Calculated properties

| crystal | symmetry | system | functional | result |
|---|---|---|---|---|
| ScInGe | F$\bar{4}$3m, #216 | - | DFT-PBE | volume 25.2 Å³/atom |
| Co$_{3}$PdB$_{2}$ | Fmm2, #42 | FM ordering | RPBE | density of states within about 0.4 eV of the Fermi level 1.033 states/eV per atom; spin polarisation near the Fermi level -53.39 %; largest spin moment on one atom 1.015 μB |
| MoWRu$_{4}$Co$_{2}$ | P$\bar{6}$m2, #187 | - | DFT-PBE | density of states within about 0.2 eV of the Fermi level 1.133 states/eV per atom; spin polarisation near the Fermi level -0.56 %; largest spin moment on one atom 1.349 μB |
| ZrPb$_{4}$Ge$_{5}$ | I$\bar{4}$, #82 | - | PET-OMat-S (machine-learned potential) | volume 32.8 Å³/atom |